crystal	case	theory	remark	result
gaseous Y(SH)2	name: bis(sulfanyl)yttrium	ωB97X-D3(BJ)	-	zero-point energy 0.456 eV; harmonic frequency of the softest vibrational mode 64 cm^-1; highest vibrational frequency in the harmonic approximation 2682 cm^-1
the reaction CF3CO* → CF3* + CO* on Rh(111) precovered with 6.0 O per nm²	1.01 nm² cell	optB88-vdW//rev-vdW-DF2	the same calculation in rev-vdW-DF2 missed its lab check on clean surfaces' barriers; the layer rearranges into a higher form than its reference, and a lower one may exist	intrinsic activation energy of the surface step, from the adsorbed reactant 1.60 eV; ETS − E(separately adsorbed products) 2.55 eV; ΔETS relative to the clean surface (gas-phase reference for both) 0.53 eV
MnP-type PdSi(010) with one C adatom per surface cell	lateral cell area of 137 Å²	LAK + Boltzmann transport	the same calculation in r2SCAN missed its lab check on pure metals	1 - p (0 for a specular surface) 0.794; thickness-normalized surface resistivity contribution, Δρ·t per surface, thick film, current-direction average 17.99 μΩ cm nm; surface-scattering contribution to the resistivity–thickness product per surface, thick-film limit, current along [100] 15.12 μΩ cm nm; surface-scattering contribution to the resistivity–thickness product per surface, thick-film limit, current along [001] 20.85 μΩ cm nm; diffuse scattering cross-section per defect, σ_diff 42.1 Å²; added resistivity × thickness versus the clean surface, scaled to one defect per nm² 9.53 μΩ cm nm
reaction Al(CH3CH(CH2)CH3)3Cl* + ScCp2* → Sc(CH3CH(CH2)CH3)Cp2* + Al(CH3CH(CH2)CH3)2Cl* on Al/Sc-terminated Al3Sc(111)	-	r2SCAN+rVV10//rev-vdW-DF2	this method puts whole depositions too far uphill; a pose with a barely broken bond is lower	ΔE of reaction with adsorbates at infinite separation -0.18 eV
gaseous MoF2Cl4	name: tetrachlorodifluoromolybdenum	ωB97M-V//ωB97X-D3(BJ)	-	cation energy change on optimisation from the neutral molecule's geometry -1.16 eV; energy of the relaxed anion relative to the anion at the neutral geometry -0.27 eV
a free-standing (100) film of 6 cation layers cut from polar orthorhombic (Pca21) HfO2	polar axis c, with 4 H2O taken up on each face per 25 Å² cell	one-shot HSE06 on r2SCAN+rVV10 orbitals and geometries	the same calculation in r2SCAN+rVV10 missed its lab check	surface energy per unit area (mean of both faces, relative to the crystal and free H2O at 0 K) -0.72 J m-2; energy of adsorption on the initially bare film, per H2O (negative when energetically favoured) -0.887 eV
a-In–Ga–Zn–O with cation ratio In:Ga:Zn = 1:1:4	O atom (bonded to 1 In and 3 Zn at 1.97 to 2.17 Å), melt-quench model no. 2, without defects	r2SCAN with semicore states	such values missed their lab check; a learned potential made the glass	C_Q(¹⁷O) -1.24 MHz
polar orthorhombic (Pca21) HfO2 with Ce on 6.25% of the cation sites, with the dopants filling adjacent cation planes in turn, normal to the polar phase's b axis	stress-free, Hf30Ce2O64 cell, uniform polarization reversal with the polar and spacer layers swapping roles	r2SCAN+rVV10	this method missed its lab check; another path to the same state is lower; real films switch at far lower fields	intrinsic Ec from the steepest slope of the path (forward) 17.0 MV/cm; backward intrinsic coercive field (maximum-slope estimate from the switching path) 17.0 MV/cm
gas-phase reaction GeMe3(NMe2) → GeHMe3 + MeN=CH2	-	r2SCAN-D4//PBE0-D3(BJ)	not checked against measurements	reaction enthalpy at 298 K 105.0 kJ/mol
a-In–Ga–Zn–O with cation ratio In:Ga:Zn = 10:1:1	In atom (neighbours O at 2.00, 2.06, 2.11 and 2.23 Å; nearest metal In at 3.28 Å; 2.29 Å from the defect) at an O vacancy (charge +2; the missing O was bonded to 4 In; nearest metals In at 2.1 Å, In at 2.3 Å, In at 2.7 Å, In at 2.9 Å and In at 3.2 Å)	DFT-r2SCAN	such values missed their lab check, which had only other elements; a learned potential made the glass	C_Q (e²qQ/h) of ¹¹⁵In -404 MHz; asymmetry parameter η of the electric field gradient tensor 0.40
alpha-quartz SiO2	B_{Si} defect, charge 0, spin 1/2, about C1 symmetry, nucleus: Si with 4 O at 1.60 to 1.66 Å, 1.66 Å from the atom with the most spin	PBEsol on HSE06 geometries	-	Voronoi spin population of the atom -0.004 electrons
Si(OSiH3)2(NH2)-NHSiH3 + HF2⁻ reaction in water (Si–N cleavage, silicon oxynitride cluster model)	with 3 extra explicit water molecules and 1 M etchant, via an associative route	r2SCAN-D4/SMD//B3LYP-D4	this method missed its lab check	Int3 adduct free energy vs. free reactants (25 °C) -8.8 kJ/mol; Gibbs free energy change at 25 °C from the separated reactants to transition state 4 (H-transfer step) 0.6 kJ/mol; Gibbs free energy of the fourth intermediate (adduct) relative to the separated reactants at 25 °C 8.9 kJ/mol; free energy of TS5 (Si-N bond breaking) at 25 °C with respect to the separated reactants 9.6 kJ/mol; Gibbs free energy of the product complex relative to the separated reactants at 25 °C -55.3 kJ/mol